First-principles data

With TASK, we obtain for monoclinic Li$_{2}$CdSiSeSTe$_{2}$ (Cm, #8) an electron effective mass of 0.30 m_e.

With PBEsol, we obtain for monoclinic Li$_{2}$SiSeS$_{2}$ (Cc, #9) (remark: doubtful) an electron effective mass of 0.47 m_e.

Calculations on hexagonal Li$_{2}$Ba$_{2}$SbBi (P$\bar{6}$m2, #187) with rVV10 yield an electron effective mass of 0.34 m_e.

With PBEsol, we obtain for ScAsO4 (Cmmm) an electron effective mass of 0.34 m_e.

Calculations on trigonal Sc$_{2}$GaN$_{3}$ (P$\bar{3}$m1, #164) with LDA yield an electron effective mass of 0.37 m_e.

With PBEsol, we obtain for the beryllium silver tin sulfide BeAg2SnS4 (No. 121) (remark: doubtful: the gap is so narrow that the bands may be inverted) an electron effective mass of 0.10 m_e.

With WC, we obtain for rhombohedral Pb$_{3}$Sn$_{2}$Se$_{2}$Te$_{3}$ (R3m, #160) (remark: doubtful: the gap is so narrow that the bands may be inverted) an electron effective mass of 0.10 m_e.

With r2SCAN, we obtain for triclinic MgSc$_{2}$SeS$_{2}$Te (P1, #1) an electron effective mass of 1.32 m_e.

Calculations on trigonal SrCoO$_{6}$Br (P312, #149) with MS2 yield an electron effective mass of 1.17 m_e.

With r2SCAN, we obtain for monoclinic KRbAl$_{2}$Te$_{4}$ (P2/m, #10) an electron effective mass of 0.67 m_e.

With PBEsol, we obtain for tetragonal CaAg$_{2}$SiTe$_{4}$ (I$\bar{4}$2m, #121) an electron effective mass of 0.16 m_e.

Calculations on trigonal Hf$_{2}$GeN$_{4}$ (P$\bar{3}$m1, #164) with r2SCAN yield an electron effective mass of 0.30 m_e.